DFT results

Within r²SCAN, hexagonal Al$_{3}$CuLa$_{2}$ (P6$_{3}$/mmc, hexagonal) is found to have a lanthanum 5d density of states at the Fermi energy per eV per lanthanum atom of 0.75, a lanthanum 4f density of states at the Fermi energy per eV per lanthanum atom of 0.083, a copper 3d density of states at the Fermi energy per eV per copper atom of 0.12 and an aluminum 3p density of states at the Fermi energy per eV per aluminum atom of 0.29.
Within r²SCAN, monoclinic RhTa$_{2}$Ti$_{8}$ (C2/m, monoclinic) is found to have a titanium 3d density of states at the Fermi energy per eV per titanium atom of 0.98, a tantalum 5d density of states at the Fermi energy per eV per tantalum atom of 0.66 and a rhodium 4d density of states at the Fermi energy per eV per rhodium atom of 0.17.
Within r²SCAN, orthorhombic Al$_{6}$Mn$_{6}$Zr (Imm2, orthorhombic) is found to have a zirconium 4d density of states at the Fermi energy per eV per zirconium atom of 0.61, a manganese 3d density of states at the Fermi energy per eV per manganese atom of 0.47 and an aluminum 3p density of states at the Fermi energy per eV per aluminum atom of 0.19.
Within r²SCAN+rVV10, LaAsSe (I4/mmm) is found to have a lanthanum 5d density of states at the Fermi energy per eV per lanthanum atom of 0.018, a lanthanum 4f density of states at the Fermi energy per eV per lanthanum atom of 0.018, an arsenic 4s density of states at the Fermi energy per eV per arsenic atom of 0.013, an arsenic 4p density of states at the Fermi energy per eV per arsenic atom of 0.20 and a selenium 4p density of states at the Fermi energy per eV per selenium atom of 0.17.
Within r²SCAN, tetragonal IrMg$_{2}$ (I4/mmm, tetragonal) is found to have an iridium 5d density of states at the Fermi energy per eV per iridium atom of 0.25.
tetragonal Cu$_{6}$LaP$_{2}$ (P4/mmm, tetragonal) was studied in r²SCAN, where its lanthanum 5d density of states at the Fermi energy per eV per lanthanum atom equals 0.89, its lanthanum 4f density of states at the Fermi energy per eV per lanthanum atom equals 0.10, its copper 3d density of states at the Fermi energy per eV per copper atom equals 0.11 and its phosphorus 3p density of states at the Fermi energy per eV per phosphorus atom equals 0.26.
hexagonal AgInMg$_{6}$ (P-6m2, hexagonal) was studied in r²SCAN, where its silver 4d density of states at the Fermi energy per eV per silver atom equals 0.025, its indium 5s density of states at the Fermi energy per eV per indium atom equals 0.081 and its indium 5p density of states at the Fermi energy per eV per indium atom equals 0.38.
Zr5PtZn4 (P4/mmm) was studied in r²SCAN, where its zirconium 4d density of states at the Fermi energy per eV per zirconium atom equals 0.90, its platinum 5d density of states at the Fermi energy per eV per platinum atom equals 0.50 and its zinc 3d density of states at the Fermi energy per eV per zinc atom equals 0.010.
Within r²SCAN, monoclinic C$_{4}$RhSr$_{3}$ (C2/m, monoclinic) is found to have a strontium 4d density of states at the Fermi energy per eV per strontium atom of 0.39, a rhodium 4d density of states at the Fermi energy per eV per rhodium atom of 0.12 and a carbon 2p density of states at the Fermi energy per eV per carbon atom of 0.18.
Within r²SCAN, Y3Sc2Zn3 (Immm) is found to have an yttrium 4d density of states at the Fermi energy per eV per yttrium atom of 1.46, a scandium 3d density of states at the Fermi energy per eV per scandium atom of 1.57 and a zinc 3d density of states at the Fermi energy per eV per zinc atom of 0.024.
Within r²SCAN, orthorhombic AuMg$_{2}$Zn$_{3}$ (Fmmm, orthorhombic) is found to have a gold 5d density of states at the Fermi energy per eV per gold atom of 0.039 and a zinc 3d density of states at the Fermi energy per eV per zinc atom of 0.004.
Within r²SCAN, NiIn4 (Im-3m) is found to have a nickel 3d density of states at the Fermi energy per eV per nickel atom of 0.63, an indium 5s density of states at the Fermi energy per eV per indium atom of 0.075 and an indium 5p density of states at the Fermi energy per eV per indium atom of 0.42.